Calculated properties

Crystal; Space group; Method; Enthalpy of formation [eV/atom]; experiment
SrRu2P2; I4/mmm; GGA-PBE; -0.94; -
tolbachite (CuCl2); C2/m; r²SCAN; -0.76; formation enthalpy = -220.1 kJ/mol, or -0.7604 eV/atom (298 K)